{"formula": "O vacancy with added NH near the interface of HfO2/SiO2 on Si0.75Ge0.25(001) strained to Si", "case": "0.1 Å deep in amorphous SiO2, taking interface 1, its contact with the top (001) face of Si0.75Ge0.25, as the origin", "xc": "HSE06", "remark": "one site in one model; not checked against measurements", "passivation reaction energy (negative if exothermic) exchanging atoms with N2 molecules and H2 molecules (Fermi level at mid-gap of Si0.75Ge0.25) [eV]": -1.83, "passivation reaction energy (negative if exothermic) from NH3, releasing H2 (Fermi level at mid-gap of Si0.75Ge0.25) [eV]": -0.72}
{"formula": "O vacancy–NH complex near the amorphous SiO2/amorphous InGaZnO4 interface (model 2)", "case": "d_int = 5.7 Å (in a-SiO2, from interface #2)", "xc": "HISS", "remark": "one site in one model; not checked against measurements", "passivation reaction energy (negative if exothermic) exchanging atoms with N2 molecules and H2 molecules (Fermi level at mid-gap of amorphous InGaZnO4) [eV]": -1.30, "passivation reaction energy (negative if exothermic) from NH3, releasing H2 (Fermi level at mid-gap of amorphous InGaZnO4) [eV]": -0.08}